Computed values

r2SCAN+D3(BJ) predicts that trigonal ordered Ga$_{0.875}$Al$_{0.125}$Te$_{0.375}$Se$_{0.625}$ (P3m1) (+1.5% biaxial strain in the (0001) plane) has a strain normal to the (0001) plane of -0.821 %.

HSE06 predicts that Mg3HgZn4Se8 (P3m1) (-3% biaxial strain in the (0001) plane) has a strain normal to the (0001) plane of 2.155 %.

r2SCAN gives trigonal In$_5$GaP$_6$ (P3m1) (+1% biaxial strain in the (0001) plane) a strain normal to the (0001) plane of -0.477 %.

HSE06 predicts that trigonal Sr$_3$Al$_3$Si$_2$SbO$_{14}$ (P321) (-0.75% biaxial strain in the (0001) plane) has a strain normal to the (0001) plane of 0.549 %.